DFT results

With PBEsol on HSE06+D3(BJ) geometries, we obtain for a Se vacancy with added 2 H (charge +2; 1.3 Å into the monolayer WSe2 from the interface; nearest its centre are H at 1.5 Å, W at 2.2 Å and H at 2.3 Å) in a stack of single-layer WSe2 with an amorphous HfO2 overlayer (remark: atoms' shifts narrowly missed their lab check; one small model of the interface) an initial-state W 4f binding-energy shift caused by the defect (one atom 2.2 Å from the defect's centre) of 0.63 eV, an initial-state Se 3d binding-energy shift caused by the defect (one atom 2.4 Å from the defect's centre) of 0.60 eV, an initial-state Se 3d binding-energy shift caused by the defect (one atom 2.6 Å from the defect's centre) of 0.45 eV, an initial-state O 1s binding-energy shift caused by the defect (one atom 2.8 Å from the defect's centre) of 1.64 eV, an initial-state W 4f binding-energy shift caused by the defect (one atom 3.1 Å from the defect's centre) of 0.56 eV and an initial-state Hf 4f binding-energy shift caused by the defect (one atom 3.2 Å from the defect's centre) of 0.62 eV.